DFT results

Calculations on the insertion of BCl into H3Si-SiH3 with HSE06 (PySCF) yield an E(TS) − E(separated reactants) for insertion of 35.30 kJ mol⁻¹, a reaction energy E_rxn of -233.99 kJ mol⁻¹ and a singlet-triplet energy difference of the attacking reactant of 203.46 kJ mol⁻¹.
Calculations on the GaF + ClH2Si–F insertion reaction with OrbMol (a learned potential, on PBE0 structures) yield an E(TS) − E(separated reactants) for insertion of 130.27 kJ mol⁻¹ and a reaction energy E_rxn of 61.31 kJ mol⁻¹.
With CCSD(T) at the basis limit, we obtain for the oxidative addition of the H3Si–SiH3 bond to SiH(SiH3) an E(TS) − E(separated reactants) for insertion of 4.30 kJ mol⁻¹, a reaction energy E_rxn of -238.48 kJ mol⁻¹ and a singlet-triplet energy difference of the attacking reactant of 64.17 kJ mol⁻¹.
With CCSD(T) (Psi4, jul-cc-pV(D+d)Z), we obtain for the oxidative addition of the H3C–SiH3 bond to GeH(NH2) an E(TS) − E(separated reactants) for insertion of 157.79 kJ mol⁻¹ and a singlet-triplet energy difference of the attacking reactant of 183.70 kJ mol⁻¹.
With MP2 (Psi4, basis: jun-cc-pV(Q+d)Z), we obtain for the SiHCl + H3Si–Cl insertion reaction an E(TS) − E(separated reactants) for insertion of 4.88 kJ mol⁻¹ and a reaction energy E_rxn of -202.39 kJ mol⁻¹.
With CCSD(T) (Psi4, jul-cc-pV(D+d)Z), we obtain for the oxidative addition of the H3C–SiH3 bond to Al(OH) an E(TS) − E(separated reactants) for insertion of 196.46 kJ mol⁻¹, a reaction energy E_rxn of -54.76 kJ mol⁻¹ and a singlet-triplet energy difference of the attacking reactant of 287.71 kJ mol⁻¹.